DFT results

Fe3 Mn1 [P4/mmm]; RPBE; calculated band gap: 0.00 eV
Ba1 O6 Sr1 Ti2 [P4/mmm], P4/mmm order with 33% unlike pairs; PBE; calculated band gap: 1.86 eV; vs measured: Ba0.5Sr0.5TiO3 (alloy, Pm-3m): optical gap = 3.96 eV (film)
NaNbO3 [R3c], +1.5% uniaxial strain along [0001]; optB86b-vdW; calculated band gap: 2.91 eV; vs measured: unstrained NaNbO3 (orthorhombic perovskite, Pbcm): band gap = 3.45 eV
ordered GaAs0.25Sb0.75 [Amm2], -0.5% uniaxial strain along [010]; PBE; calculated band gap: 0.00 eV; vs measured: unstrained GaAs0.25Sb0.75 (alloy, F-43m): band gap = 0.68 eV (polycrystal, 300 K, optical)